1. Rb + Bi system (two neutral atoms in free space), lowest state found, referenced to the free atoms: scalar-relativistic CCSD(T) (remark: not checked against measurements) interaction energy (1 Å apart) 290.7 eV
2. N2H4 adsorbed on a free monolayer of MoS2, coverage 0.72 per nm², intact: r2SCAN+rVV10 deformation energy of the surface 0.00 eV, deformation energy of the adsorbate 0.00 eV, interaction energy of the deformed adsorbate and surface -0.28 eV, nonlocal dispersion term of the adsorption energy -0.16 eV, zero-point energy change on adsorption 0.02 eV, highest harmonic wavenumber of the adsorbate 3547 cm-1
3. adsorbed Si2 on Si-terminated C54-TiSi2(111): rev-vdW-DF2 shortest bond from adsorbate Si to surface Si 2.37 Å, shortest bond from adsorbate Si to surface Ti 2.64 Å, Si-Si bond length within the adsorbate 2.32 Å
4. underdense amorphous InGaZnO4 of density 4.75 g/cm³, O atom (bonded to 2 In and 2 Zn; 3.58 Å from the defect) at an O vacancy holding one H (charge -1; as H on metal; the missing O was bonded to 2 In, 1 Ga and 1 Zn; nearest metals Zn at 2.1 Å, Ga at 2.2 Å, In at 2.6 Å, Ga at 3.2 Å and In at 3.2 Å): r2SCAN (remark: such values missed their lab check; a learned potential made the glass; it may ionize in a larger cell; metals trap two of the electrons, and in HSE06 such forms are almost never as stable as charge +1; includes a lasting rearrangement of the glass) quadrupole coupling C_Q of ¹⁷O 2.56 MHz, field-gradient asymmetry η 0.54
5. adsorbed SiCl4 on clean RuAl(110), molecular adsorption, coverage 1.00 nm⁻²: r2SCAN+rVV10 (remark: at best metastable, as a reacted form is lower in r2SCAN+rVV10) shortest bond from adsorbate Cl to surface Ru 2.61 Å, largest change in Si-Cl bond length on adsorption 0.026 Å
6. tetragonal (P42/nmc) ZrO2 with Al on 6.25% of the cation sites and compensating vacancies on 1.56% of the O sites, clamped to the polar phase's (111) plane at +3% biaxial strain, in its own lowest orientation, one quasi-random Zr30Al2O63 cell: r2SCAN+rVV10 (remark: the tetragonal cell is distorted, and is tetragonal only on average) effective coordination number of Al 4.4, mean bond length of Al 1.854 Å, effective coordination number of Zr 6.3, mean bond length of Zr 2.137 Å, effective coordination number of O 3.1, mean bond length of O 2.113 Å
7. reaction 3 MoBr4(g) + 7/2 SiH2I2(g) → Mo3Si(s) + 5/2 SiBr2(g) + 7 HBr(g) + 7 I(g): ωB97M(2) with measured sublimation enthalpies and rev-vdW-DF2's formation energy of the solid (remark: the same calculation in ωB97M-V missed its lab check) reaction enthalpy at 298 K 11.30 eV
8. In-Ga-Zn oxide (amorphous, 3:1:2 metal atomic ratio), O atom (bonded to 1 In and 2 Zn; 2.72 Å from the defect) at interstitial H (charge -1; as H on metal; nearest metals Zn at 1.7 Å, In at 1.9 Å, Ga at 2.4 Å, Zn at 3.2 Å and In at 3.3 Å): r2SCAN (remark: not checked against measurements; a learned potential made the glass; usually not the lowest form at this charge; without the cell's charged background, about 0.2 eV higher per unit of positive charge; with the core hole its sign may differ) initial-state O 1s binding-energy shift (relative to its element's mean in the defect-free film) -0.17 eV, initial-state O 1s binding-energy shift (relative to the same atom without the defect) -0.20 eV